Simulation summary

the aqueous cleavage of the Si-N bond of Si(NH2)2F-NH2 (a cluster model of silicon nitride) by acid hydrolysis with H3O⁺, 3 further explicit waters, etchant at 1 mol/L, associative path | DLPNO-CCSD(T)/CBS//B3LYP-D4 plus ωB97M-V/SMD solvation (remark: this method missed its lab check) | free energy of intermediate 5 (adduct) at 25 °C with respect to the separated reactants -47.4 kJ mol⁻¹ | ΔG(TS5) vs. separated reactants (3 H transfers, 25 °C) -31.2 kJ mol⁻¹ | Gibbs free energy change ΔG from the free reactants to the 6th intermediate (adduct) at 25 °C -125.7 kJ mol⁻¹ | free-energy change at 25 °C on going from the separated reactants to the sixth transition state (cleavage of the Si-N bond) -88.3 kJ mol⁻¹ | ΔG of the product complex vs. separated reactants (25 °C) -126.0 kJ mol⁻¹
the aqueous cleavage of the Si-N bond of Si(NH2)F2-NH2 (a cluster model of silicon nitride) by HF with H3O⁺, 3 further explicit waters, etchant at 1 mol/L, its parts already together, associative path | ωB97M-V/SMD//B3LYP-D4 (remark: this method missed its lab check) | free energy of intermediate 5 (adduct) at 25 °C with respect to the separated reactants -126.5 kJ mol⁻¹ | ΔG(TS5, Si-N breaking) at 25 °C relative to separated reactants -66.6 kJ mol⁻¹ | ΔG of the product complex vs. separated reactants (25 °C) -148.2 kJ mol⁻¹